DFT results

Crystal & Symmetry & System & Functional & Remark & Result \\
\hline
BaTeS$_{3}$ & Pnma & aluminum substitutional on tellurium & the study of a defect (r2SCAN+rVV10, against HSE06's band edges) & - & defect's formation energy in mid-gap, under the growth that favours it 1.09 eV; defect's formation energy in mid-gap on its cheapest site, under the growth that favours it 1.09 eV \\
Ti$_{9}$O$_{2}$N$_{4}$ & P$\bar{3}$c1 & neutral nitrogen monovacancy, N-rich conditions & DFT (r2SCAN) & - & defect formation energy 3.75 eV \\
Fe$_{2}$Ni$_{8}$Ge (31$\bar{1}$) & C2/m & - & DFT (r2SCAN) & - & surface energy 2.23 J/m2 \\
NaPd2 & Fd-3m & - & DFT (r2SCAN) & - & volume 17.7 Å³/atom \\
Rb$_{2}$AgBiCl$_{6}$ & Fm$\bar{3}$m & - & hybrid DFT (HSE06) & - & computed least direct gap 3.81 eV \\
Zn4O(AsO4)2 & P21/c & - & hybrid DFT (HSE06) & - & computed band gap 3.81 eV \\
NiV$_{15}$Si$_{8}$O$_{56}$ & R3 & - & DFT (r2SCAN) & the magnetic order is undecided & net moment 0.06 μB/atom \\
NiInO$_{3}$ (010) & Pnma & - & DFT (r2SCAN) & - & surface energy 1.56 J/m2 \\
SnGe4O9 & C2 & - & the study of doping limits (r2SCAN, against HSE06's band edges) & - & n-type doping limit below the conduction-band bottom 1.69 eV \\
TmCuSb$_{2}$ & P4/nmm & - & DFT (r2SCAN) & - & density 8.90 g/cm³; energy above competing phases 20 meV/atom; states at Fermi level 0.29 per eV per atom \\
Ta$_{11}$NbN$_{12}$ & R32 & - & DFT (r2SCAN) & - & shear modulus 255 GPa; Young's modulus 619 GPa \\
LiBaAs (10$\bar{1}$2) & P$\bar{6}$m2 & - & r2SCAN+rVV10 & may be polar & surface energy 0.75 J/m2 \\
LaIr$_{3}$ (01$\bar{1}$2) & R$\bar{3}$m & - & DFT (r2SCAN) & - & work function 4.02 eV \\
TiSi$_{2}$O$_{6}$ & C2/c & neutral oxygen monovacancy, O-rich conditions & DFT (r2SCAN) & - & defect formation energy 5.60 eV \\
Mg2Au3Ga & P-3m1 & - & DFT (r2SCAN) & - & elongation of the equilibrium shape 1; flatness of the equilibrium shape 1; mean surface energy of the equilibrium shape 0.788 J/m²; formation energy of a 5 nm particle -0.340 eV per atom; sphericity of the equilibrium shape 0.94 \\
AgVN2 & I-42d & - & r2SCAN (on a learned potential's structures, which DFT didn't relax again where its forces were small, with any size correction from that potential's own relaxations) & - & migration barrier for interstitial Cu along the easiest path 0.919 eV \\